When BaSrZnAg (space group F-43m) is calculated with DFT-r2SCAN, the electron-phonon coupling constant λ is 0.620 and the electrons' mean free path at 300 K is 3.994 nm.

When Cd3MgS2Se2 (space group P3m1) is calculated with PET-OMat-S (machine-learned potential), the formation energy is -0.8 eV/atom.